First-principles data

At the PBEsol on r2SCAN+rVV10 geometries level, a freestanding (111)-oriented monoclinic Hf$_{0.5}$Zr$_{0.5}$O$_2$ (P21/c) thin film with a thickness of 6 cation layers (Hf and Zr in alternate planes, bare, doped with 2 N for O and 1 O vacancy per 49 Å² cell, dopants in the second cation layer) (remark: the same calculation in r2SCAN+rVV10 missed its lab check; includes a lasting rearrangement of the host) shows a segregation energy E$_{seg}$ relative to the slab center (negative = favorable) of -0.365 eV per N.